Relaxed structures from a DFT study of these cases:
- a 2-atom Bi cluster on monolayer MoSe2
- a single Bi adatom on monolayer MoSe2
- a 3-atom Bi cluster on monolayer MoSe2
- a 4-atom Bi cluster on monolayer MoSe2
- a 5-atom Bi cluster on monolayer MoSe2
- a 6-atom Bi cluster on monolayer MoSe2

They can include metastable forms and reference structures, such as a clean host or a free molecule. Learned potentials proposed many of the starting structures, and made any amorphous part.

A slab (BiMo16Se32, net moment 3 μB), relaxed in r2SCAN+rVV10:
49
Lattice="13.2152 0 0 6.6076 11.4447 0 0 0 21.8" pbc="T T F"
Se 1.652 0.952 2.002
Se 4.953 0.952 2.003
Se 8.259 0.954 2.003
Se 11.565 0.952 2.003
Se 3.306 3.815 1.996
Se 6.608 3.815 2.003
Se 9.911 3.815 2.002
Se 13.212 3.815 1.996
Se 4.957 6.674 1.996
Se 8.259 6.678 2.003
Se 11.562 6.674 1.996
Se 14.867 6.676 1.996
Se 6.609 9.538 2.002
Se 9.909 9.538 2.002
Se 13.216 9.54 1.996
Se 16.518 9.539 1.996
Mo 14.867 2.866 3.65
Mo 11.568 8.581 3.65
Mo 0.001 -0.001 3.663
Mo 3.303 -0.001 3.663
Mo 6.607 -0.001 3.659
Mo 9.912 -0.001 3.659
Mo 4.955 2.861 3.659
Mo 8.26 2.861 3.66
Mo 11.565 2.861 3.659
Mo 3.304 5.722 3.653
Mo 6.607 5.723 3.659
Mo 9.912 5.723 3.659
Mo 13.215 5.722 3.653
Mo 8.259 8.585 3.663
Mo 14.867 8.584 3.653
Mo 18.167 8.581 3.65
Se 1.652 0.96 5.315
Se 4.956 0.954 5.318
Se 8.259 0.952 5.315
Se 11.563 0.954 5.318
Se 3.302 3.817 5.313
Se 6.606 3.815 5.316
Se 9.912 3.816 5.315
Se 13.217 3.817 5.312
Se 4.952 6.676 5.313
Se 8.26 6.675 5.318
Se 11.566 6.676 5.312
Se 14.867 6.676 5.309
Se 6.602 9.534 5.315
Se 9.917 9.534 5.315
Se 13.216 9.534 5.313
Se 16.517 9.534 5.313
Bi 8.258 10.486 8.292

A slab (BiMo16Se32, net moment 3 μB), relaxed in r2SCAN+rVV10:
49
Lattice="13.2152 0 0 6.6076 11.4447 0 0 0 21.8" pbc="T T F"
Se 1.653 0.952 1.997
Se 4.956 0.955 2.002
Se 8.258 0.953 1.997
Se 11.564 0.954 1.997
Se 3.305 3.816 2
Se 6.606 3.816 2
Se 9.912 3.817 1.997
Se 13.215 3.816 1.997
Se 4.955 6.675 2
Se 8.259 6.676 2.002
Se 11.563 6.677 2.002
Se 14.868 6.675 2.002
Se 6.61 9.537 1.997
Se 9.912 9.536 2.002
Se 13.215 9.537 2.002
Se 16.517 9.537 1.997
Mo 0.001 0 3.654
Mo 3.304 0.001 3.658
Mo 6.608 0.001 3.659
Mo 9.911 0 3.654
Mo 4.956 2.862 3.66
Mo 8.262 2.86 3.652
Mo 11.563 2.862 3.654
Mo 14.864 2.859 3.652
Mo 3.304 5.722 3.66
Mo 6.607 5.722 3.66
Mo 9.911 5.722 3.659
Mo 13.216 5.721 3.658
Mo 8.259 8.584 3.659
Mo 11.563 8.583 3.66
Mo 14.868 8.583 3.659
Mo 18.171 8.587 3.652
Se 1.65 0.954 5.313
Se 4.956 0.955 5.318
Se 8.262 0.954 5.313
Se 11.563 0.953 5.31
Se 3.3 3.813 5.314
Se 6.611 3.813 5.314
Se 9.912 3.813 5.313
Se 13.215 3.813 5.313
Se 4.955 6.681 5.314
Se 8.259 6.676 5.318
Se 11.564 6.674 5.316
Se 14.867 6.675 5.318
Se 6.606 9.539 5.313
Se 9.911 9.538 5.316
Se 13.216 9.538 5.316
Se 16.52 9.54 5.313
Bi 4.956 4.769 8.348

A slab (BiMo16Se32, net moment 3 μB), relaxed in PBEsol:
49
Lattice="13.0708 0 0 6.5354 11.3196 0 0 0 21.5617" pbc="T T F"
Se 3.268 3.772 1.949
Se 13.07 3.772 1.949
Se 4.903 6.604 1.949
Se 11.436 6.603 1.949
Se 14.705 6.603 1.947
Se 13.07 9.434 1.949
Se 16.339 9.434 1.949
Se 1.634 0.941 1.959
Se 4.898 0.941 1.957
Se 8.169 0.942 1.955
Se 11.441 0.941 1.957
Se 6.535 3.773 1.955
Se 9.804 3.773 1.955
Se 8.169 6.607 1.956
Se 6.537 9.434 1.959
Se 9.801 9.434 1.959
Mo 0.003 -0.001 3.625
Mo 4.899 2.83 3.617
Mo 8.169 2.83 3.617
Mo 11.44 2.83 3.617
Mo 14.705 2.836 3.61
Mo 3.268 5.66 3.611
Mo 6.534 5.662 3.617
Mo 9.805 5.662 3.617
Mo 13.071 5.66 3.611
Mo 8.169 8.492 3.625
Mo 11.442 8.487 3.61
Mo 14.705 8.49 3.611
Mo 17.967 8.487 3.611
Mo 9.8 11.318 3.625
Mo 13.07 11.317 3.617
Mo 16.34 11.317 3.617
Se 1.634 0.941 5.294
Se 4.903 0.945 5.284
Se 8.169 0.942 5.279
Se 11.435 0.945 5.284
Se 3.266 3.777 5.278
Se 6.534 3.774 5.279
Se 9.804 3.774 5.279
Se 13.072 3.777 5.278
Se 4.897 6.602 5.278
Se 8.169 6.601 5.283
Se 11.441 6.602 5.277
Se 14.705 6.603 5.273
Se 6.539 9.435 5.293
Se 9.8 9.435 5.293
Se 13.074 9.43 5.278
Se 16.335 9.43 5.278
Bi 8.166 10.351 7.908

A slab (BiMo16Se32, net moment 3 μB), relaxed in rev-vdW-DF2:
49
Lattice="13.2148 0 0 6.6074 11.4444 0 0 0 21.7994" pbc="T T F"
Se 1.652 0.953 1.986
Se 4.954 0.953 1.987
Se 8.259 0.954 1.987
Se 11.565 0.953 1.987
Se 3.305 3.814 1.981
Se 6.608 3.814 1.987
Se 9.911 3.814 1.987
Se 13.213 3.814 1.981
Se 4.957 6.675 1.981
Se 8.259 6.678 1.987
Se 11.562 6.675 1.981
Se 14.867 6.676 1.981
Se 6.609 9.538 1.986
Se 9.91 9.537 1.986
Se 13.215 9.539 1.981
Se 16.518 9.539 1.981
Mo 0.001 -0.001 3.661
Mo 3.303 -0.001 3.661
Mo 4.954 2.861 3.658
Mo 8.259 2.861 3.66
Mo 11.565 2.861 3.658
Mo 14.867 2.866 3.651
Mo 3.304 5.722 3.653
Mo 6.607 5.723 3.658
Mo 9.912 5.723 3.658
Mo 13.214 5.722 3.653
Mo 8.259 8.585 3.661
Mo 11.567 8.581 3.651
Mo 14.867 8.584 3.653
Mo 18.166 8.581 3.651
Mo 13.214 11.443 3.658
Mo 16.519 11.443 3.658
Se 1.652 0.956 5.331
Se 4.956 0.954 5.333
Se 8.259 0.952 5.331
Se 11.563 0.954 5.333
Se 3.303 3.818 5.328
Se 6.606 3.816 5.331
Se 9.912 3.816 5.331
Se 13.216 3.818 5.328
Se 4.953 6.676 5.328
Se 8.259 6.675 5.333
Se 11.566 6.675 5.328
Se 14.867 6.676 5.324
Se 6.605 9.536 5.331
Se 9.914 9.536 5.331
Se 13.217 9.535 5.328
Se 16.517 9.535 5.328
Bi 8.259 10.489 8.206

A slab (Bi2Mo16Se32), relaxed in r2SCAN+rVV10:
50
Lattice="13.2152 0 0 6.6076 11.4447 0 0 0 21.8" pbc="T T F"
Se 1.651 0.952 1.997
Se 4.956 0.953 1.996
Se 8.26 0.954 1.999
Se 11.565 0.955 2.001
Se 3.303 3.815 1.996
Se 6.607 3.815 1.995
Se 9.912 3.821 2.006
Se 13.215 3.815 1.999
Se 4.957 6.677 2
Se 8.265 6.674 2.008
Se 11.559 6.675 2.004
Se 14.866 6.676 1.999
Se 6.609 9.537 2.001
Se 9.91 9.537 2.001
Se 13.215 9.537 1.998
Se 16.52 9.538 2.002
Mo 0.001 -0.001 3.657
Mo 3.304 0.001 3.654
Mo 6.607 -0.001 3.655
Mo 9.911 0.001 3.658
Mo 1.653 2.86 3.653
Mo 4.954 2.86 3.653
Mo 8.252 2.862 3.652
Mo 11.566 2.86 3.657
Mo 3.303 5.721 3.655
Mo 6.605 5.717 3.654
Mo 9.913 5.725 3.673
Mo 13.216 5.721 3.655
Mo 4.956 8.583 3.658
Mo 8.258 8.584 3.66
Mo 11.563 8.586 3.656
Mo 14.865 8.583 3.657
Se 1.654 0.955 5.314
Se 4.955 0.955 5.311
Se 8.258 0.955 5.312
Se 11.565 0.952 5.316
Se 3.304 3.813 5.311
Se 6.603 3.812 5.314
Se 9.911 3.806 5.308
Se 13.22 3.812 5.316
Se 4.955 6.674 5.312
Se 8.25 6.679 5.321
Se 11.573 6.685 5.315
Se 14.868 6.675 5.314
Se 6.606 9.539 5.318
Se 9.912 9.542 5.316
Se 13.216 9.54 5.315
Se 16.519 9.537 5.313
Bi 9.877 6.926 8.649
Bi 10.43 4.319 8.795

A slab (Bi2Mo16Se32), relaxed in r2SCAN+rVV10:
50
Lattice="13.2152 0 0 6.6076 11.4447 0 0 0 21.8" pbc="T T F"
Se 1.659 0.95 2.005
Se 4.953 0.951 2.005
Se 8.259 0.953 2.001
Se 11.562 0.954 2
Se 3.304 3.817 1.997
Se 6.609 3.813 1.999
Se 9.912 3.814 2.002
Se 13.216 3.816 2
Se 4.954 6.676 1.996
Se 8.261 6.675 1.997
Se 11.564 6.678 2.001
Se 14.866 6.678 1.999
Se 6.606 9.537 1.994
Se 9.913 9.542 2.005
Se 13.215 9.537 2.002
Se 16.517 9.538 1.999
Mo 6.609 -0.001 3.659
Mo 9.911 0 3.658
Mo 1.655 2.864 3.654
Mo 4.954 2.865 3.654
Mo 8.259 2.861 3.658
Mo 11.565 2.861 3.658
Mo 6.607 5.723 3.653
Mo 9.912 5.723 3.657
Mo 13.215 5.723 3.658
Mo 16.518 5.724 3.655
Mo 4.954 8.583 3.652
Mo 8.255 8.583 3.65
Mo 11.563 8.582 3.659
Mo 14.868 8.583 3.657
Mo 6.606 11.44 3.652
Mo 9.914 11.442 3.672
Se 1.644 0.958 5.309
Se 4.965 0.962 5.316
Se 8.261 0.954 5.316
Se 11.565 0.952 5.313
Se 3.303 3.819 5.316
Se 6.606 3.818 5.312
Se 9.912 3.816 5.313
Se 13.217 3.816 5.315
Se 4.955 6.677 5.311
Se 8.258 6.677 5.311
Se 11.564 6.674 5.317
Se 14.868 6.676 5.314
Se 6.605 9.534 5.313
Se 9.906 9.524 5.318
Se 13.217 9.535 5.319
Se 16.521 9.535 5.313
Bi 11.001 10.916 8.613
Bi 2.142 0.895 8.859

A slab (Bi2Mo16Se32), relaxed in r2SCAN+rVV10:
50
Lattice="13.2152 0 0 6.6076 11.4447 0 0 0 21.8" pbc="T T F"
Se 1.651 0.954 1.999
Se 4.956 0.955 2.003
Se 8.262 0.953 2.003
Se 11.562 0.954 2
Se 3.303 3.815 2
Se 6.608 3.815 2.001
Se 9.911 3.814 1.999
Se 13.214 3.814 1.997
Se 4.956 6.683 2.003
Se 8.26 6.674 1.997
Se 11.563 6.676 1.996
Se 14.865 6.675 1.995
Se 6.603 9.536 2.002
Se 9.911 9.537 1.998
Se 13.216 9.537 2.001
Se 16.524 9.536 2.006
Mo 0 0.001 3.655
Mo 6.61 0 3.658
Mo 9.913 0.001 3.66
Mo 4.955 2.864 3.658
Mo 8.261 2.862 3.658
Mo 11.563 2.862 3.656
Mo 14.866 2.862 3.656
Mo 6.611 5.724 3.655
Mo 9.913 5.722 3.654
Mo 13.213 5.721 3.653
Mo 16.514 5.725 3.652
Mo 4.957 8.587 3.671
Mo 8.26 8.581 3.653
Mo 11.563 8.582 3.655
Mo 14.867 8.579 3.654
Mo 9.909 11.443 3.657
Se 1.652 0.955 5.314
Se 4.955 0.954 5.312
Se 8.26 0.955 5.317
Se 11.565 0.957 5.318
Se 3.302 3.816 5.313
Se 6.608 3.816 5.315
Se 9.913 3.816 5.314
Se 13.214 3.816 5.313
Se 4.955 6.668 5.31
Se 8.263 6.673 5.315
Se 11.563 6.674 5.312
Se 14.862 6.672 5.315
Se 6.619 9.544 5.316
Se 9.912 9.536 5.313
Se 13.214 9.535 5.312
Se 16.51 9.54 5.32
Bi 18.221 9.839 8.62
Bi 5.143 7.173 8.825

A slab (Bi2Mo16Se32), relaxed in r2SCAN+rVV10:
50
Lattice="13.2152 0 0 6.6076 11.4447 0 0 0 21.8" pbc="T T F"
Se 1.654 0.953 2.003
Se 4.953 0.953 2.003
Se 8.258 0.953 1.993
Se 11.565 0.955 1.994
Se 3.303 3.814 2.002
Se 6.604 3.816 1.996
Se 9.913 3.818 1.995
Se 13.219 3.814 1.996
Se 4.958 6.679 2
Se 8.259 6.678 1.999
Se 11.562 6.678 1.998
Se 14.868 6.68 2.001
Se 6.603 9.532 2.007
Se 9.91 9.538 2.004
Se 13.216 9.534 2.002
Se 16.521 9.534 2.004
Mo 9.913 0.007 3.648
Mo 8.259 2.861 3.649
Mo 3.303 -0.001 3.662
Mo 6.609 0 3.655
Mo 13.212 0 3.656
Mo 1.651 2.862 3.659
Mo 4.955 2.861 3.659
Mo 11.564 2.862 3.652
Mo 3.305 5.722 3.657
Mo 6.611 5.719 3.653
Mo 9.911 5.723 3.655
Mo 13.213 5.721 3.651
Mo 4.956 8.58 3.669
Mo 8.259 8.582 3.661
Mo 11.563 8.582 3.659
Mo 14.866 8.583 3.662
Se 1.648 0.953 5.316
Se 4.959 0.953 5.315
Se 8.26 0.958 5.31
Se 11.563 0.958 5.312
Se 3.303 3.816 5.318
Se 6.612 3.812 5.313
Se 9.911 3.813 5.308
Se 13.212 3.817 5.312
Se 4.962 6.663 5.311
Se 8.261 6.674 5.316
Se 11.564 6.673 5.314
Se 14.863 6.671 5.316
Se 6.61 9.541 5.325
Se 9.912 9.535 5.318
Se 13.213 9.54 5.319
Se 16.515 9.55 5.308
Bi 15.935 8.329 8.571
Bi 5.25 7.506 8.889

A slab (Bi2Mo16Se32), relaxed in r2SCAN+rVV10:
50
Lattice="13.2152 0 0 6.6076 11.4447 0 0 0 21.8" pbc="T T F"
Se 1.651 0.962 2.004
Se 4.959 0.955 1.996
Se 8.26 0.954 1.999
Se 11.562 0.953 1.999
Se 3.296 3.811 2.007
Se 6.607 3.814 2.001
Se 9.911 3.814 2
Se 13.222 3.811 2.004
Se 4.954 6.676 2.001
Se 8.259 6.676 2.001
Se 11.563 6.676 1.997
Se 14.869 6.677 1.996
Se 6.606 9.537 2
Se 9.911 9.536 1.997
Se 13.216 9.538 1.998
Se 16.52 9.537 1.999
Mo 3.308 -0.001 3.65
Mo -0.001 -0.001 3.655
Mo 6.608 0 3.656
Mo 9.91 -0.001 3.655
Mo 1.65 2.86 3.675
Mo 4.957 2.858 3.656
Mo 8.26 2.861 3.658
Mo 11.562 2.861 3.656
Mo 6.606 5.722 3.658
Mo 9.912 5.722 3.656
Mo 13.217 5.726 3.651
Mo 16.517 5.725 3.657
Mo 4.955 8.584 3.658
Mo 8.259 8.585 3.657
Mo 11.564 8.584 3.654
Mo 14.867 8.584 3.655
Se 1.654 0.939 5.315
Se 4.957 0.951 5.315
Se 8.26 0.952 5.313
Se 11.562 0.952 5.315
Se 3.312 3.819 5.318
Se 6.607 3.814 5.315
Se 9.912 3.815 5.315
Se 13.204 3.823 5.315
Se 4.955 6.676 5.315
Se 8.26 6.676 5.313
Se 11.565 6.677 5.312
Se 14.866 6.679 5.315
Se 6.607 9.538 5.316
Se 9.913 9.538 5.311
Se 13.216 9.537 5.311
Se 16.517 9.538 5.313
Bi 13.717 2.182 8.527
Bi 2.77 3.526 8.967

A slab (Bi2Mo16Se32), relaxed in PBEsol:
50
Lattice="13.0708 0 0 6.5354 11.3196 0 0 0 21.5617" pbc="T T F"
Se 9.802 3.772 1.947
Se 13.071 3.772 1.947
Se 11.437 6.603 1.945
Se 14.705 6.603 1.949
Se 1.631 0.941 1.95
Se 4.902 0.944 1.951
Se 8.173 0.941 1.952
Se 11.436 0.94 1.955
Se 3.268 3.777 1.952
Se 6.536 3.777 1.953
Se 4.902 6.616 1.97
Se 8.167 6.604 1.951
Se 6.525 9.428 1.966
Se 9.799 9.432 1.95
Se 13.075 9.432 1.95
Se 16.349 9.428 1.968
Mo 0.001 0.004 3.619
Mo 3.267 -0.001 3.613
Mo 6.536 -0.001 3.614
Mo 9.802 0.002 3.622
Mo 1.633 2.829 3.612
Mo 4.902 2.831 3.615
Mo 8.17 2.829 3.614
Mo 11.437 2.832 3.611
Mo 6.543 5.66 3.619
Mo 9.805 5.658 3.61
Mo 13.068 5.658 3.609
Mo 16.33 5.661 3.617
Mo 8.172 8.486 3.615
Mo 11.437 8.489 3.61
Mo 14.702 8.484 3.615
Mo 4.903 8.493 3.651
Se 1.638 0.947 5.28
Se 4.901 0.942 5.276
Se 8.165 0.947 5.281
Se 11.438 0.951 5.285
Se 3.265 3.77 5.277
Se 6.537 3.769 5.279
Se 9.805 3.775 5.275
Se 13.069 3.774 5.274
Se 4.901 6.587 5.286
Se 8.179 6.598 5.284
Se 11.437 6.601 5.273
Se 14.694 6.598 5.283
Se 6.552 9.447 5.294
Se 9.807 9.432 5.277
Se 13.067 9.431 5.276
Se 16.322 9.443 5.296
Bi 17.974 9.701 8.3
Bi 5.02 7.066 8.603

A slab (Bi2Mo16Se32), relaxed in rev-vdW-DF2:
50
Lattice="13.2148 0 0 6.6074 11.4444 0 0 0 21.7994" pbc="T T F"
Se 1.652 0.953 1.982
Se 4.956 0.954 1.985
Se 8.26 0.953 1.984
Se 11.562 0.953 1.985
Se 3.304 3.815 1.983
Se 6.608 3.816 1.985
Se 9.91 3.814 1.981
Se 13.215 3.814 1.981
Se 4.956 6.684 1.994
Se 8.259 6.675 1.981
Se 11.562 6.676 1.981
Se 14.865 6.676 1.98
Se 6.602 9.534 1.99
Se 9.911 9.537 1.982
Se 13.216 9.537 1.982
Se 16.524 9.534 1.992
Mo 0.002 0.003 3.656
Mo 3.304 0 3.656
Mo 6.608 -0.001 3.657
Mo 9.91 0.002 3.659
Mo 1.651 2.86 3.655
Mo 4.955 2.862 3.657
Mo 8.26 2.86 3.657
Mo 11.563 2.863 3.653
Mo 6.614 5.722 3.657
Mo 9.912 5.721 3.653
Mo 13.213 5.721 3.653
Mo 16.511 5.722 3.654
Mo 8.262 8.58 3.654
Mo 11.563 8.583 3.654
Mo 14.864 8.579 3.654
Mo 18.171 8.587 3.677
Se 1.653 0.956 5.33
Se 4.955 0.953 5.329
Se 8.258 0.955 5.332
Se 11.564 0.959 5.33
Se 3.301 3.814 5.329
Se 6.609 3.813 5.33
Se 9.913 3.816 5.328
Se 13.214 3.815 5.327
Se 4.955 6.665 5.326
Se 8.265 6.674 5.332
Se 11.563 6.674 5.326
Se 14.861 6.673 5.331
Se 6.62 9.546 5.332
Se 9.912 9.536 5.328
Se 13.214 9.535 5.329
Se 16.507 9.543 5.335
Bi 18.196 9.812 8.581
Bi 5.122 7.147 8.784

A slab (Bi3Mo16Se32, net moment 3 μB), relaxed in r2SCAN+rVV10:
51
Lattice="13.2152 0 0 6.6076 11.4447 0 0 0 21.8" pbc="T T F"
Se 1.653 0.956 2.007
Se 4.955 0.956 2.008
Se 8.26 0.952 1.999
Se 11.563 0.953 1.999
Se 3.304 3.814 2.003
Se 6.607 3.81 2.001
Se 9.912 3.811 2
Se 13.217 3.811 2.002
Se 4.961 6.678 1.995
Se 8.261 6.676 1.996
Se 11.563 6.676 1.997
Se 14.862 6.678 1.996
Se 6.609 9.539 1.999
Se 9.912 9.541 2.004
Se 13.214 9.539 1.999
Se 16.519 9.539 1.999
Mo 16.518 5.729 3.647
Mo 3.303 0.001 3.664
Mo 9.911 0.001 3.656
Mo 1.654 2.863 3.664
Mo 4.953 2.864 3.665
Mo 8.259 2.857 3.657
Mo 11.563 2.857 3.658
Mo 6.612 5.719 3.651
Mo 9.911 5.722 3.654
Mo 13.21 5.72 3.652
Mo 4.956 8.585 3.654
Mo 8.258 8.583 3.656
Mo 11.564 8.582 3.657
Mo 14.865 8.585 3.654
Mo 13.218 11.442 3.657
Mo 19.819 11.443 3.656
Se 1.648 0.953 5.318
Se 4.96 0.953 5.318
Se 8.261 0.953 5.316
Se 11.562 0.952 5.315
Se 3.304 3.829 5.317
Se 6.611 3.815 5.318
Se 9.912 3.815 5.312
Se 13.212 3.816 5.318
Se 4.96 6.675 5.304
Se 8.262 6.675 5.311
Se 11.561 6.675 5.312
Se 14.862 6.676 5.306
Se 6.608 9.535 5.315
Se 9.911 9.534 5.316
Se 13.215 9.535 5.316
Se 16.519 9.537 5.314
Bi 3.318 2.246 8.38
Bi 16.565 6.753 8.413
Bi 3.473 4.492 10.167

A slab (Bi3Mo16Se32, net moment 1 μB), relaxed in r2SCAN+rVV10:
51
Lattice="13.2152 0 0 6.6076 11.4447 0 0 0 21.8" pbc="T T F"
Se 4.962 0.947 1.999
Se 1.649 0.953 1.999
Se 8.263 0.954 1.996
Se 11.563 0.954 2.003
Se 3.3 3.823 1.999
Se 6.615 3.819 1.993
Se 9.912 3.816 2.002
Se 13.21 3.814 1.996
Se 4.958 6.679 1.996
Se 8.26 6.676 2.002
Se 11.565 6.677 2.007
Se 14.865 6.678 2.002
Se 6.608 9.536 2.003
Se 9.908 9.533 1.996
Se 13.216 9.535 2.002
Se 16.519 9.537 2.004
Mo 4.964 2.866 3.638
Mo 9.91 0 3.659
Mo 8.263 2.857 3.658
Mo 11.561 2.862 3.659
Mo 14.854 2.864 3.653
Mo 6.606 5.727 3.657
Mo 9.909 5.721 3.66
Mo 13.218 5.714 3.659
Mo 16.52 5.735 3.657
Mo 4.955 8.582 3.659
Mo 8.259 8.581 3.659
Mo 11.558 8.59 3.659
Mo 14.866 8.583 3.66
Mo 9.907 11.432 3.652
Mo 13.227 11.439 3.657
Mo 19.82 11.443 3.659
Se 4.96 0.948 5.292
Se 1.648 0.952 5.316
Se 8.262 0.956 5.322
Se 11.562 0.954 5.316
Se 3.301 3.822 5.293
Se 6.61 3.816 5.31
Se 9.911 3.815 5.318
Se 13.214 3.812 5.323
Se 4.959 6.678 5.322
Se 8.259 6.675 5.318
Se 11.564 6.676 5.314
Se 14.869 6.676 5.317
Se 6.607 9.536 5.316
Se 9.908 9.538 5.323
Se 13.216 9.539 5.317
Se 16.521 9.538 5.317
Bi 5.339 0.265 8.034
Bi 2.893 4.494 8.035
Bi 4.096 2.368 9.437

A slab (Bi3Mo16Se32, net moment 1 μB), relaxed in r2SCAN+rVV10:
51
Lattice="13.2152 0 0 6.6076 11.4447 0 0 0 21.8" pbc="T T F"
Se 1.651 0.956 1.998
Se 4.957 0.958 1.999
Se 8.262 0.956 1.991
Se 11.565 0.957 1.998
Se 3.305 3.813 2.002
Se 6.606 3.812 2.008
Se 9.91 3.814 2.005
Se 13.216 3.814 2.004
Se 4.955 6.677 1.996
Se 8.259 6.676 2.002
Se 11.562 6.675 2.005
Se 14.865 6.675 1.999
Se 6.61 9.538 1.998
Se 9.911 9.533 1.998
Se 13.213 9.536 1.995
Se 16.519 9.537 1.995
Mo 6.616 -0.001 3.647
Mo 9.913 0 3.65
Mo -0.001 0.001 3.654
Mo 1.653 2.861 3.661
Mo 4.95 2.862 3.667
Mo 8.262 2.854 3.66
Mo 11.564 2.861 3.661
Mo 3.305 5.725 3.653
Mo 6.605 5.729 3.656
Mo 9.91 5.722 3.661
Mo 13.216 5.722 3.661
Mo 4.956 8.585 3.653
Mo 8.26 8.584 3.658
Mo 11.562 8.585 3.658
Mo 14.867 8.585 3.653
Mo 9.908 11.441 3.651
Se 1.654 0.949 5.317
Se 4.954 0.94 5.307
Se 8.263 0.945 5.315
Se 11.562 0.95 5.313
Se 3.299 3.82 5.32
Se 6.612 3.82 5.312
Se 9.911 3.812 5.32
Se 13.215 3.814 5.319
Se 4.954 6.682 5.315
Se 8.257 6.678 5.317
Se 11.563 6.677 5.316
Se 14.869 6.68 5.313
Se 6.605 9.538 5.312
Se 9.91 9.539 5.317
Se 13.218 9.542 5.314
Se 16.519 9.538 5.309
Bi 3.545 2.048 8.505
Bi 6.136 0.553 8.643
Bi 6.051 3.431 8.727

A slab (Bi3Mo16Se32, net moment 1 μB), relaxed in r2SCAN+rVV10:
51
Lattice="13.2152 0 0 6.6076 11.4447 0 0 0 21.8" pbc="T T F"
Se 1.651 0.952 2
Se 4.955 0.951 1.997
Se 8.26 0.956 2.003
Se 11.563 0.952 2.001
Se 3.303 3.816 1.995
Se 6.607 3.81 1.99
Se 9.909 3.817 2.004
Se 13.217 3.815 1.995
Se 4.955 6.68 1.997
Se 8.264 6.676 2
Se 11.562 6.678 2.001
Se 14.868 6.679 2
Se 6.606 9.539 2.001
Se 9.913 9.536 2.001
Se 13.214 9.534 2.005
Se 16.519 9.538 2.007
Mo 4.954 2.86 3.65
Mo 6.604 5.714 3.645
Mo -0.001 0 3.659
Mo 3.304 0 3.655
Mo 6.607 0.001 3.657
Mo 9.912 0.003 3.661
Mo 1.653 2.861 3.654
Mo 8.252 2.863 3.658
Mo 11.569 2.86 3.653
Mo 3.306 5.721 3.654
Mo 9.916 5.726 3.664
Mo 13.217 5.721 3.651
Mo 4.958 8.584 3.66
Mo 8.259 8.588 3.655
Mo 11.562 8.582 3.662
Mo 14.866 8.583 3.662
Se 1.654 0.955 5.313
Se 4.954 0.956 5.313
Se 8.256 0.955 5.319
Se 11.565 0.957 5.319
Se 3.305 3.814 5.311
Se 6.598 3.817 5.314
Se 9.914 3.808 5.309
Se 13.219 3.814 5.314
Se 4.961 6.67 5.314
Se 8.25 6.679 5.308
Se 11.571 6.677 5.32
Se 14.869 6.672 5.313
Se 6.608 9.539 5.319
Se 9.908 9.538 5.319
Se 13.215 9.54 5.319
Se 16.52 9.538 5.316
Bi 9.834 7.302 8.516
Bi 7.338 5.647 8.647
Bi 9.953 4.442 8.697

A slab (Bi3Mo16Se32, net moment 3 μB), relaxed in r2SCAN+rVV10:
51
Lattice="13.2152 0 0 6.6076 11.4447 0 0 0 21.8" pbc="T T F"
Se 1.655 0.956 2.003
Se 4.953 0.956 2.003
Se 8.26 0.957 1.995
Se 11.562 0.955 1.993
Se 3.303 3.813 2.003
Se 6.604 3.815 2.004
Se 9.91 3.817 2.001
Se 13.219 3.814 2.005
Se 4.958 6.675 1.998
Se 8.261 6.675 2.004
Se 11.565 6.674 2.006
Se 14.865 6.675 1.999
Se 6.61 9.535 1.998
Se 9.912 9.539 2.005
Se 13.211 9.537 1.995
Se 16.52 9.538 1.993
Mo 13.21 -0.001 3.649
Mo 14.865 8.588 3.648
Mo 13.218 11.443 3.65
Mo 3.303 0 3.663
Mo 9.911 0 3.651
Mo 1.655 2.86 3.664
Mo 4.954 2.862 3.663
Mo 8.257 2.86 3.657
Mo 11.56 2.857 3.653
Mo 3.306 5.725 3.652
Mo 6.606 5.722 3.66
Mo 9.911 5.72 3.661
Mo 13.217 5.72 3.664
Mo 4.955 8.583 3.653
Mo 8.259 8.584 3.659
Mo 11.564 8.585 3.659
Se 1.645 0.949 5.316
Se 4.965 0.95 5.312
Se 8.261 0.951 5.31
Se 11.561 0.951 5.311
Se 3.305 3.82 5.321
Se 6.609 3.815 5.319
Se 9.911 3.811 5.315
Se 13.213 3.809 5.316
Se 4.956 6.68 5.314
Se 8.259 6.676 5.316
Se 11.564 6.677 5.318
Se 14.873 6.684 5.308
Se 6.604 9.539 5.311
Se 9.912 9.536 5.319
Se 13.219 9.54 5.313
Se 16.518 9.539 5.307
Bi 3.19 1.962 8.37
Bi 13.576 5.435 8.406
Bi 14.962 3.662 10.169

A slab (Bi3Mo16Se32, net moment 3 μB), relaxed in r2SCAN+rVV10:
51
Lattice="13.2152 0 0 6.6076 11.4447 0 0 0 21.8" pbc="T T F"
Se 1.649 0.959 2.005
Se 4.955 0.955 1.995
Se 8.261 0.952 1.993
Se 11.565 0.953 2.002
Se 3.298 3.815 2.004
Se 6.604 3.817 1.996
Se 9.912 3.816 2.001
Se 13.217 3.814 2.003
Se 4.956 6.676 2.003
Se 8.263 6.674 2.005
Se 11.563 6.675 2.001
Se 14.869 6.676 2.002
Se 6.608 9.537 2.003
Se 9.908 9.539 1.996
Se 13.218 9.538 1.993
Se 16.521 9.537 2.002
Mo 8.253 2.857 3.647
Mo 11.563 8.591 3.647
Mo 3.305 0 3.653
Mo 6.608 -0.001 3.651
Mo 9.91 0.001 3.657
Mo 4.955 2.859 3.653
Mo 11.565 2.859 3.657
Mo 14.863 2.863 3.667
Mo 6.608 5.72 3.659
Mo 9.914 5.721 3.663
Mo 13.217 5.722 3.658
Mo 16.518 5.724 3.659
Mo 4.956 8.583 3.659
Mo 8.261 8.584 3.659
Mo 14.865 8.584 3.656
Mo 19.82 11.443 3.66
Se 1.654 0.948 5.315
Se 4.958 0.953 5.31
Se 8.257 0.953 5.31
Se 11.561 0.952 5.32
Se 3.309 3.817 5.315
Se 6.607 3.811 5.312
Se 9.908 3.805 5.308
Se 13.21 3.818 5.321
Se 4.958 6.676 5.316
Se 8.261 6.675 5.319
Se 11.569 6.685 5.308
Se 14.868 6.679 5.319
Se 6.609 9.536 5.316
Se 9.914 9.54 5.313
Se 13.214 9.541 5.31
Se 16.518 9.538 5.313
Bi 14.73 2.929 8.43
Bi 10.881 5.134 8.395
Bi 12.716 3.917 10.217
